| compound | symmetry | system | functional | remark | result |
|---|---|---|---|---|---|
| monoclinic HfO2 | P2_1/c, No. 14 | Cu_i, charge 0, spin 1/2, about C1 symmetry, nucleus: O with 4 Hf at 2.12 to 2.30 Å, 2.86 Å from the atom with the most spin | PBEsol on HSE06 geometries | this charge is never the stable one | isotropic ¹⁷O hyperfine coupling a -8.81 MHz; axial ¹⁷O hyperfine coupling b (A∥ = a + 2b) -6.95 MHz; quadrupole coupling eQVzz/h of ¹⁷O -0.39 MHz; net spin on the atom (in its Voronoi cell) 0.061 electrons |
| α-Al2O3 | R-3c | vacancy of O next to a vacancy of O, charge -1, spin 1/2, about Ci symmetry, nucleus: O with 4 Al at 1.84 to 1.97 Å, 3.04 Å from the atom with the most spin, mean of 2 alike | HSE | - | isotropic ¹⁷O hyperfine coupling a -20.2 MHz; axial ¹⁷O hyperfine coupling b (A∥ = a + 2b) -1.72 MHz; quadrupole coupling eQVzz/h of ¹⁷O 2.15 MHz; field-gradient asymmetry η 0.66; net spin on the atom (in its Voronoi cell) 0.014 electrons; net s spin on the atom (in its PAW sphere) 0.002 electrons |
| α-quartz SiO2 | - | N_O-Cu_i complex, charge +1, spin 1/2, about C1 symmetry, nucleus: O with 2 Si at 1.63 to 1.67 Å and 1 Cu at 2.31 Å, 2.31 Å from the atom with the most spin | DD-PBE0 on HSE06 geometries | - | isotropic ¹⁷O hyperfine coupling a -24.4 MHz; axial ¹⁷O hyperfine coupling b (A∥ = a + 2b) -5.94 MHz; quadrupole coupling eQVzz/h of ¹⁷O -4.80 MHz; net spin on the atom (in its Voronoi cell) 0.028 electrons |
| hexagonal La2O3 | P-3m1 | vacancy of O next to a vacancy of O, charge +1, spin 1/2, on the O site with 6 La at a mean 2.73 Å and the O site with 4 La at a mean 2.39 Å, about Cs symmetry, nucleus: O with 6 La at 2.59 to 2.82 Å, 2.59 Å from the atom with the most spin | r²SCAN on HSE06 geometries | in a test radical the isotropic part was over 25% off the all-electron value | isotropic ¹⁷O hyperfine coupling a -6.51 MHz; axial ¹⁷O hyperfine coupling b (A∥ = a + 2b) -1.01 MHz |
| anatase TiO2 | I41/amd | Ge on Ti's site, charge +1, spin 1/2, about Cs symmetry, nucleus: O with 3 Ti at 1.92 to 2.00 Å, 2.72 Å from the atom with the most spin, mean of 2 alike | r²SCAN on HSE06 geometries | in a test radical the isotropic part was over 25% off the all-electron value | isotropic ¹⁷O hyperfine coupling a -10.6 MHz; axial ¹⁷O hyperfine coupling b (A∥ = a + 2b) -8.31 MHz |
| beta-Ga2O3 | C2/m, No. 12 | W_Ga, charge +2, spin 1/2, on the Ga site with 6 O at a mean 2.00 Å, about Cs symmetry, nucleus: O with 2 Ga at 1.89 to 2.04 Å and 1 W at 1.93 Å, 1.93 Å from the atom with the most spin, mean of 2 alike | r²SCAN on HSE06 geometries | in a test radical the isotropic part was over 25% off the all-electron value | isotropic ¹⁷O hyperfine coupling a -2.43 MHz; axial ¹⁷O hyperfine coupling b (A∥ = a + 2b) -6.74 MHz |
| InGaZnO4 | P2/m | Si on Ga's site next to a vacancy of Ga, Ga and Zn ordered in rows, charge -1, spin 1/2, about C1 symmetry, nucleus: O with 2 Ga at 1.89 to 2.20 Å and 2 Zn at 1.98 to 1.99 Å, 2.55 Å from the atom with the most spin | PBEsol on HSE06 geometries | this charge is never the stable one | isotropic ¹⁷O hyperfine coupling a -14.2 MHz; axial ¹⁷O hyperfine coupling b (A∥ = a + 2b) -14.6 MHz; net spin on the atom (in its Voronoi cell) 0.089 electrons |
| wurtzite ZnO | P6_3mc, No. 186 | Cu_Zn-v_Zn complex, charge -2, spin 1/2, about Cs symmetry, nucleus: O with 4 Zn at 1.96 to 1.99 Å, 4.87 Å from the atom with the most spin, mean of 2 alike | PBEsol on HSE06 geometries | - | isotropic ¹⁷O hyperfine coupling a -0.64 MHz; axial ¹⁷O hyperfine coupling b (A∥ = a + 2b) -0.79 MHz; net spin on the atom (in its Voronoi cell) 0.004 electrons |
| monoclinic ZrO2 | P2_1/c, No. 14 | Fe_Zr, charge +1, spin 5/2, about C1 symmetry, nucleus: O with 1 Fe at 1.97 Å and 3 Zr at 2.21 to 2.36 Å, 1.97 Å from the atom with the most spin | r²SCAN on HSE06 geometries | in a test radical the isotropic part was over 25% off the all-electron value | isotropic ¹⁷O hyperfine coupling a -3.52 MHz; axial ¹⁷O hyperfine coupling b (A∥ = a + 2b) 1.24 MHz |